Calculated properties

Q: What does r2SCAN+rVV10 give for the polar Pca2₁ phase of HfO2 with 6.25 cat.% Cd and compensating vacancies on 3.12% of O sites (stress-free boundary conditions, one quasirandom Hf30Cd2O62 simulation cell, whole-cell polarization switching that swaps polar and spacer layers)?
A: The average anion displacement relative to the cations is 0.539 Å and the effective charge per anion over the polarisation reversal path is -1.95 e.